DFT results

1. bare W(110) versus amorphous SiO2 with 4.1 OH per nm², initial uptake of tris(dimethylamino)silane after the inhibitor (dimethylamino)trimethylsilane (100 Pa; a full layer wherever it stays), precursor at 10 Pa: transition-state theory on r2SCAN+rVV10 (no better than guessing on published processes) (remark: this method missed its lab check on sticking probabilities; first steps on ideal surfaces, not a film's selectivity; one patch of a glass that a learned potential made; the limits are for a further step that takes 1 s or no time; the slab has a lower form; this approach missed its lab check on selectivity; uptake on SiO2 is rough; uptake on W(110) may be too high) lower bound on log10 of the ratio of uptake rates, W(110) to SiO2, at 150 °C -0.4, lower bound on log10 of the ratio of uptake rates, W(110) to SiO2, at 250 °C -2.9, orders of magnitude by which uptake on W(110) is faster than on SiO2 at 150 °C, upper limit 11.0, orders of magnitude by which uptake on W(110) is faster than on SiO2 at 250 °C, upper limit 8.7